Calculated properties

When P at an interstitial site in 3C-silicon carbide (charge +5, no free-carrier scattering, 1e20 defects/cm³) is calculated with r2SCAN + T-matrix and Boltzmann transport (remark: this method missed its lab check on dopants that give free carriers; the defect's scattering is probably a little low; may not be converged in the phonon mesh), the lattice thermal conductivity at 300 K (free paths limited by boundaries to 20 nm) is 25.7 W/(m K), the lattice thermal conductivity at 300 K (free paths limited by boundaries to 100 nm) is 54.9 W/(m K) and the lattice thermal conductivity at 300 K (free paths limited by boundaries to 1000 nm) is 113 W/(m K).